Task: estimate the HSE result for substitutional platinum on the titanium site in rutile (titanium(IV) oxide) (charge -1, spin 1/2, about D2h symmetry, nucleus: Ti with 6 O at 1.88 to 1.99 Å, 3.58 Å from the atom with the most spin, mean of 4 alike) (remark: hardly checked against measurements for such a metal; the orbital term is left out, and may be large).
Answer: ⁴⁷Ti anisotropic hyperfine coupling b (A∥ = a + 2b) 1.45 MHz